Computed values

We ran PBE on rhombohedral SrAsFeMnO6 (R3, No. 146) and found that its unit-cell parameter a is 5.527 Å, its c lattice constant is 13.99 Å, its calculated density is 4.972 g cm⁻³ and its mean nearest-neighbour distance is 1.915 Å.
We ran PBEsol on rhombohedral VTi4C2N3 (R3m, No. 160) and found that its formation energy per atom is -1.43 eV per atom.
When monoclinic ordered GaP0.5As0.25Sb0.25 (Cm, No. 8) is calculated with GFN1-xTB (tight binding), the mean atomic volume is 24.3 A^3/atom.
We ran GW (G0W0@PBEsol) on tetragonal YBiO2Te (I4mm, No. 107) and found that its theoretical energy band gap is 1.52 eV.
When rhombohedral PbSiSb2 (R3m, No. 160) is calculated with PBE+D3 (remark: doubtful: it includes the strain energy of another functional's geometry), the formation energy per atom is 0.32 eV per atom.
When tetragonal MnMgSe2 (P-4m2, No. 115) (P = 0.5 GPa) is calculated with SevenNet-l3i5 (machine-learned potential), the Γ-point frequency of the computational cell's topmost phonon branch is 257.0 cm^-1.
When a sheet of SnSSe is calculated with LDA, the conduction band minimum below the vacuum level is 5.64 eV.
We ran PBEsol on hexagonal SnTaS2 (P6_3/mmc, No. 194) and found that its near-Fermi-level density of states (DOS, window half-width ≈ 0.2 eV) is 0.267 states/eV per atom.
When TiCo (P-6m2) is calculated with PBE, the near-Fermi-level density of states (DOS, window half-width ≈ 0.2 eV) is 1.329 states/eV per atom and the mean carrier speed at the Fermi energy is 2.265 10⁵ m/s.
When Tl2Ga2SeTe3 (Pma2) is calculated with PET-OMat-S (machine-learned potential), the Γ-point frequency of the computational cell's topmost phonon branch is 236.0 cm^-1 and the total-energy difference E − E(ordered Fmm2) is 1.495 meV/atom.
We ran PBE on monoclinic ordered Ta0.5Nb0.5Re (C2/m, No. 12) and found that its near-Fermi-level density of states (DOS, window half-width ≈ 0.2 eV) is 0.566 states/eV per atom and its mean carrier speed at the Fermi energy is 6.179 10⁵ m/s.
When orthorhombic ordered MgS0.2Se0.4Te0.4 (Imm2, No. 44) is calculated with LDA, the formation energy per atom is -1.06 eV per atom.
We ran PBEsol on rhombohedral TiSc2SrO6 (R32, No. 155) and found that its calculated density is 4.283 g cm⁻³, its mean nearest-neighbour distance is 1.961 Å, its unit-cell parameter a is 5.541 Å, its c lattice constant is 14.06 Å and its mean bond length between the Ti site and its 3 nearest neighbours is 1.832 Å.
We ran HSE06@PBE on monoclinic BiTe2 (C2/m, No. 12) and found that its theoretical direct band gap is 0.707 eV.
When orthorhombic NbZr2HfO8 (Pmm2, No. 25) (biaxially strained by +1.2% in the (001) plane) is calculated with PET-OMat-S (machine-learned potential), the mean atomic volume is 11.5 A^3/atom.
Experiment gives unstrained CaI2 (P-3m1) a band gap of 6.0 eV. We ran PBEsol+D3 on hexagonal CaI2 (P6_3mc, No. 186) (cell parameters taken from CdI2) and found that its theoretical energy band gap is 3.07 eV.
We ran PET-OMAD-S (machine-learned potential) on TiTaSiGe (Pmm2) (+1.6% biaxial strain in the (010) plane) and found that its E_strain is 4.102 meV/atom and its mean in-plane normal stress in the tension-positive convention is 2.680 GPa.
When a sheet of AsSbSTe2 is calculated with RPBE (remark: doubtful: the k-points may have missed a band edge, or a crossing of bands), the conduction band minimum below the vacuum level is 4.62 eV.
We ran PET-OMat-S (machine-learned potential) on Mg2WB6 (P6/mmm) and found that its incompressibility is 193 GPa.
We ran PBEsol+SOC on tetragonal Sn2CGe (P-4m2, No. 115) and found that its near-Fermi-level density of states (DOS, window half-width ≈ 0.2 eV) is 0.104 states/eV per atom.
When trigonal Ge2Ga2Te5 (P-3m1, No. 164) (biaxially strained by -2% in the (0001) plane) is calculated with LDA, the mean atomic volume is 25.3 A^3/atom.
We ran r2SCAN on cubic perovskite CdRbF3 and found that its mean atomic volume is 17.2 A^3/atom.
We ran PET-OMat-S (machine-learned potential) on trigonal Ni4PdCo5 (P3m1, No. 156) and found that its formation energy per atom is 0.04 eV per atom.
We ran PET-OMat-S (machine-learned potential) on rhombohedral ordered Sc0.5In0.5N (R-3m, No. 166) (biaxially strained by +1.2% in the (0001) plane) and found that its lowest zone-center optical phonon frequency (negative if imaginary) is 129.8 cm^-1.
We ran PBE on rhombohedral ordered Ge0.5Si5.5C (R3m, No. 160) (biaxially strained by +2.4% in the (0001) plane) and found that its near-Fermi-level density of states (DOS, window half-width ≈ 0.4 eV) is 0.071 states/eV per atom.
When Zn4GeSi3N8 (P-4) is calculated with LDA (remark: doubtful), the reciprocal of the direction-averaged inverse hole effective mass is 0.744 m₀.
We ran PBEsol on tetragonal ordered Ba0.5Sr0.5ZrO3 (P4/mmm, No. 123) and found that its formation energy per atom is -3.36 eV per atom.
When orthorhombic ordered Mg0.5Zn0.5O (Pmmn, No. 59) ((010) plane strained biaxially by +2%, remaining dimensions unchanged) is calculated with PBEsol, the mean nearest-neighbour distance is 2.121 Å, the shortest bond length from Zn to its first coordination sphere is 2.120 Å and the distance from zinc to the furthest atom in its first coordination sphere is 2.189 Å.
When tetragonal AlTiC2 (P4/mmm, No. 123) is calculated with PBE, the elastic Debye temperature θD is 796.9 K.
When orthorhombic WZrSi4 (F222, No. 22) (cell parameters taken from TiWSi4) is calculated with PBEsol, the mean nearest-neighbour distance is 2.503 Å and the mean bond length between the Zr site and its 14 nearest neighbours is 2.800 Å.
We ran PBE on wurtzite SiGe (P63mc) (-3.6% uniaxial strain along [0001]) and found that its lowest zone-center optical phonon frequency (negative if imaginary) is 54.77 cm^-1.
When rhombohedral InBP2 (R3m, No. 160) is calculated with PBE, the formation energy per atom is 0.13 eV per atom.